crystal	system	theory	remark	calculated bandgap energy (counting any defect levels) [eV]
monoclinic (P21/c) ZrO2 with Al on 3.12% and Sc on 3.12% of cation sites and compensating vacancies on 1.56% of O sites	no applied stress, one SQS realization with cell contents Zr30AlScO63	HSE06 on r²SCAN+rVV10 geometries	not checked against measurements	5.20
polar o-ZrO2 with 6.25% of the cations replaced by Gd and 1.56% of the O sites left vacant as compensation	polar-phase (001) in-plane lattice, ε∥ = -2%, this phase in its lowest-energy epitaxial orientation, single quasirandom Zr30Gd2O63 supercell	HSE06 on r²SCAN+rVV10 geometries	not checked against measurements; 4f levels left out	5.04